Computed values

At the harmonic transition-state theory on rev-vdW-DF2 level, SiI<sub>2</sub>OH* → SiI<sub>2</sub>* + OH* on Si-terminated Mo<sub>5</sub>Si<sub>3</sub>(110) (remark: this method missed its lab check on barriers) shows a decadic logarithm of the forward rate coefficient in s⁻¹ at 200 °C of 7.4, a decadic logarithm of the forward rate coefficient in s⁻¹ at 300 °C of 8.4, a decadic logarithm of the forward rate coefficient in s⁻¹ at 400 °C of 9.1 and a log10 of the reverse rate constant in s⁻¹ at 300 °C, per site at unit coverages of 7.4. According to harmonic transition-state theory on rev-vdW-DF2, the step CH<sub>3</sub>CH(CH<sub>3</sub>)OH* → CH<sub>3</sub>CH(CH<sub>2</sub>)OH* + H* on hfac-precovered Rh(111) (1.3 hfac/nm²) (1.57 nm² cell, hfac: hexafluoroacetylacetonate) (remark: this method missed its lab check on clean surfaces' barriers; may be too fast, as any rise to the separated fragments isn't counted) has a decadic logarithm of the forward rate coefficient in s⁻¹ at 200 °C of 7.9, a decadic logarithm of the forward rate coefficient in s⁻¹ at 300 °C of 8.7 and a decadic logarithm of the forward rate coefficient in s⁻¹ at 400 °C of 9.4. According to harmonic transition-state theory on optB88-vdW//rev-vdW-DF2, the reaction N2H4* → NH2NH* + H* on Mo(321) precovered with 1.2 C6H6 per nm² (1.67 nm² cell) (remark: the same calculation in rev-vdW-DF2 missed its lab check on clean surfaces' barriers) has a decadic logarithm of the forward rate coefficient in s⁻¹ at 200 °C of 8.8, a decadic logarithm of the forward rate coefficient in s⁻¹ at 300 °C of 9.5, a decadic logarithm of the forward rate coefficient in s⁻¹ at 400 °C of 10.1 and a log10 of the reverse rate constant in s⁻¹ at 300 °C, per site at unit coverages of -1.9. According to harmonic transition-state theory on RPBE//rev-vdW-DF2, the reaction NH3* + F* → NH2* + HF* on Ru(0001) precovered with 13.8 O per nm² (1.02 nm² cell) (remark: the layer rearranges into a higher form than its reference, and a lower one may exist) has a log10 of the forward rate constant in s⁻¹ at 200 °C, per site at unit coverages of 10.1, a log10 of the forward rate constant in s⁻¹ at 300 °C, per site at unit coverages of 10.5, a log10 of the forward rate constant in s⁻¹ at 400 °C, per site at unit coverages of 10.8 and a log10 of the reverse rate constant in s⁻¹ at 300 °C, per site at unit coverages of 5.0. At the harmonic transition-state theory on r2SCAN+rVV10//rev-vdW-DF2 level, the reaction Ni(tmeda)Cl2* + AlH2* → Ni(tmeda)Cl* + AlH2Cl* on Al-terminated Ni2Al3(10-11) (tmeda: tetramethylethylenediamine) (remark: the same calculation in rev-vdW-DF2 missed its lab check on barriers; a lower path, on which other bonds change too, may exist) shows a log10 of the forward rate constant in s⁻¹ at 200 °C, per site at unit coverages of 5.5, a log10 of the forward rate constant in s⁻¹ at 300 °C, per site at unit coverages of 6.8, a log10 of the forward rate constant in s⁻¹ at 400 °C, per site at unit coverages of 7.8 and a log10 of the reverse rate constant in s⁻¹ at 300 °C, per site at unit coverages of 2.8. At the harmonic transition-state theory on optB88-vdW//rev-vdW-DF2 level, the reaction Al(EtCp)Cl2* → AlCl2* + (EtCp)* on Al/Ir-terminated IrAl(110) (remark: the same calculation in rev-vdW-DF2 missed its lab check on barriers; an adsorbate's ring lies on the surface, and has nearly left its metal) shows a decadic logarithm of the forward rate coefficient in s⁻¹ at 200 °C of 8.0, a decadic logarithm of the forward rate coefficient in s⁻¹ at 300 °C of 9.1 and a decadic logarithm of the forward rate coefficient in s⁻¹ at 400 °C of 9.8. At the harmonic transition-state theory on r2SCAN+rVV10//rev-vdW-DF2 level, the reaction SiCl3* → SiCl2* + Cl* on Ni-terminated δ-Ni2Si(100) (axes b < a < c) precovered with 5.7 SiCl per nm² (1.05 nm² cell) (remark: the same calculation in rev-vdW-DF2 missed its lab check on clean surfaces' barriers; the layer rearranges into a higher form than its reference, and a lower one may exist) shows a decadic logarithm of the forward rate coefficient in s⁻¹ at 200 °C of 11.0, a decadic logarithm of the forward rate coefficient in s⁻¹ at 300 °C of 11.3, a decadic logarithm of the forward rate coefficient in s⁻¹ at 400 °C of 11.5 and a log10 of the reverse rate constant in s⁻¹ at 300 °C, per site at unit coverages of 8.3. At the harmonic transition-state theory on optB88-vdW//rev-vdW-DF2 level, Al(C<sub>2</sub>H<sub>5</sub>)* → Al* + C<sub>2</sub>H<sub>5</sub>* on the Al/Ru-terminated RuAl(110) surface (remark: the same calculation in rev-vdW-DF2 missed its lab check on barriers) shows a decadic logarithm of the forward rate coefficient in s⁻¹ at 200 °C of 2.9, a decadic logarithm of the forward rate coefficient in s⁻¹ at 300 °C of 4.5, a decadic logarithm of the forward rate coefficient in s⁻¹ at 400 °C of 5.6 and a log10 of the reverse rate constant in s⁻¹ at 300 °C, per site at unit coverages of 8.0. At the harmonic transition-state theory on optB88-vdW//rev-vdW-DF2 level, Si(CH<sub>3</sub>)<sub>2</sub>(OC(CH<sub>3</sub>)(CHC(CH<sub>3</sub>)(O)))* → acac* + Si(CH<sub>3</sub>)<sub>2</sub>* on Pt(111) (acac: acetylacetonate) (remark: the same calculation in rev-vdW-DF2 missed its lab check on barriers) shows a decadic logarithm of the forward rate coefficient in s⁻¹ at 200 °C of 7.1, a decadic logarithm of the forward rate coefficient in s⁻¹ at 300 °C of 8.4, a decadic logarithm of the forward rate coefficient in s⁻¹ at 400 °C of 9.3 and a log10 of the reverse rate constant in s⁻¹ at 300 °C, per site at unit coverages of 12.8. According to harmonic transition-state theory on rev-vdW-DF2, the reaction Ir(acac)(CO)2* + O* → Ir(CO)2* + CH3C(O)2CHC(CH3)O* on Ir(100) (acac: acetylacetonate) (remark: this method missed its lab check on barriers; only an estimate, as no saddle converged) has a log10 of the forward rate constant in s⁻¹ at 200 °C, per site at unit coverages of 4.0, a log10 of the forward rate constant in s⁻¹ at 300 °C, per site at unit coverages of 5.8, a log10 of the forward rate constant in s⁻¹ at 400 °C, per site at unit coverages of 7.0 and a log10 of the reverse rate constant in s⁻¹ at 300 °C, per site at unit coverages of 4.8. At the harmonic transition-state theory on rev-vdW-DF2 level, the reaction Ni(tmeda)Cl2* + Al* → Ni(tmeda)Cl* + AlCl* on Al-terminated NiAl(100) (tmeda: tetramethylethylenediamine) (remark: this method missed its lab check on barriers; the barrier may be too low, as DFT didn't follow the whole path; the barrier may be far too high, as the path may not begin at the reactant's lowest pose) shows a log10 of the forward rate constant in s⁻¹ at 200 °C, per site at unit coverages of 2.3, a log10 of the forward rate constant in s⁻¹ at 300 °C, per site at unit coverages of 4.4, a log10 of the forward rate constant in s⁻¹ at 400 °C, per site at unit coverages of 5.9 and a log10 of the reverse rate constant in s⁻¹ at 300 °C, per site at unit coverages of 3.9. According to harmonic transition-state theory on r2SCAN+rVV10//rev-vdW-DF2, the reaction Zr(CH3CH(CH2)CH3)Br3* → Zr(CH3C(CH2)CH3)Br3* + H* on Al-terminated D023-ZrAl3(110) (remark: the same calculation in rev-vdW-DF2 missed its lab check on barriers; the barrier may be too low, as DFT didn't follow the whole path) has a decadic logarithm of the forward rate coefficient in s⁻¹ at 200 °C of 8.4, a decadic logarithm of the forward rate coefficient in s⁻¹ at 300 °C of 9.2, a decadic logarithm of the forward rate coefficient in s⁻¹ at 400 °C of 9.8 and a log10 of the reverse rate constant in s⁻¹ at 300 °C, per site at unit coverages of 8.7. At the harmonic transition-state theory on rev-vdW-DF2 level, the reaction cyclo[CH(Si)CHCHCHCH]* → (Cp)* + Si* on Mo/Si-terminated tetragonal MoSi2(110) (remark: this method missed its lab check on barriers) shows a decadic logarithm of the forward rate coefficient in s⁻¹ at 200 °C of 9.8, a decadic logarithm of the forward rate coefficient in s⁻¹ at 300 °C of 10.4, a decadic logarithm of the forward rate coefficient in s⁻¹ at 400 °C of 10.8 and a log10 of the reverse rate constant in s⁻¹ at 300 °C, per site at unit coverages of 8.3. At the harmonic transition-state theory on optB88-vdW//rev-vdW-DF2 level, the decomposition of chemisorbed or physisorbed CH<sub>3</sub>N(CH<sub>2</sub>)CHCH to surface-bound CH<sub>3</sub>N(CH)CHCH and H on Co/Si-terminated CoSi<sub>2</sub>(110) (remark: the same calculation in rev-vdW-DF2 missed its lab check on barriers) shows a decadic logarithm of the forward rate coefficient in s⁻¹ at 200 °C of 8.7, a decadic logarithm of the forward rate coefficient in s⁻¹ at 300 °C of 9.7, a decadic logarithm of the forward rate coefficient in s⁻¹ at 400 °C of 10.4 and a log10 of the reverse rate constant in s⁻¹ at 300 °C, per site at unit coverages of 8.7. According to harmonic transition-state theory on RPBE//rev-vdW-DF2, the reaction Hf(NH3)Br* → Hf(HBr)(NH2)* on Hf/N-terminated HfN(100) (remark: the path's real top is probably higher; only an estimate, as no saddle converged; a reactant or product has no intact minimum) has a decadic logarithm of the forward rate coefficient in s⁻¹ at 200 °C of -4.3, a decadic logarithm of the forward rate coefficient in s⁻¹ at 300 °C of -1.3 and a decadic logarithm of the forward rate coefficient in s⁻¹ at 400 °C of 0.7. At the harmonic transition-state theory on RPBE//rev-vdW-DF2 level, H transfer from adsorbed SiH<sub>2</sub>I<sub>2</sub> to the surface, leaving adsorbed SiHI<sub>2</sub>, on Si-terminated C54-TiSi<sub>2</sub>(111) already bearing 10.3 CH<sub>3</sub> per square nanometer (1.36 nm² surface supercell) (remark: the surface itself rearranges; the layer rearranges into a lower form than its reference; the layer has a lower arrangement that the search missed; counts from the reactant's rearranged layer; may include a further rebuilding of the surface; the barrier may be too low, as DFT didn't follow the whole path; the reactant is unbound in this method, so this means little) shows a decadic logarithm of the forward rate coefficient in s⁻¹ at 200 °C of -7.1, a decadic logarithm of the forward rate coefficient in s⁻¹ at 300 °C of -3.7 and a decadic logarithm of the forward rate coefficient in s⁻¹ at 400 °C of -1.3.